Simulation summary

DFT (PBE) gives an Al atom occupying a Ge lattice site (Al_Ge) (next to 1 Ge and 3 Si) in GeSi2 in P1 (1/8 substitution) a theoretical highest occupied to lowest unoccupied eigenvalue gap of 0.000 eV.
r2SCANh predicts that a S atom occupying an I lattice site (S_I) in Cs2PtIBr3 in Amm2 (1/4 substitution) has a theoretical highest occupied to lowest unoccupied eigenvalue gap of 1.440 eV, a net μ_spin per cell of 1 Bohr magnetons and a highest spin magnetic moment among all atomic sites of 0.387 Bohr magnetons.
SCAN predicts that a neutral Ge vacancy (V_Ge) in ordered Sn0.125Ge0.125Si0.75 in P-42m (32-atom simulation cell) has a theoretical highest occupied to lowest unoccupied eigenvalue gap of 0.031 eV.
PBE+D3(BJ) predicts that a neutral As vacancy (V_As) (site 2 of 3) in ordered GaAs0.75Sb0.25 in R3m (32-atom simulation cell) has a theoretical highest occupied to lowest unoccupied eigenvalue gap of 0.000 eV.
DFT-LDA predicts that Se substituting for Sb (site 1 of 3) in Al7As4Sb3 in R3m (1 in 9) has a theoretical highest occupied to lowest unoccupied eigenvalue gap of 0.000 eV.
DFT-LDA predicts that InTe in P63/mmc has a theoretical highest occupied to lowest unoccupied eigenvalue gap of 0.130 eV.
WC gives a neutral Si vacancy (V_Si) (site 10 of 10) in ordered Sn0.0625Ge0.0625Si0.875 in Cm (32-atom simulation cell) a theoretical highest occupied to lowest unoccupied eigenvalue gap of 0.000 eV.
DFT (PBEsol) predicts that a 2D sheet of TiS2 (titanium disulfide) has a theoretical highest occupied to lowest unoccupied eigenvalue gap of 0.000 eV.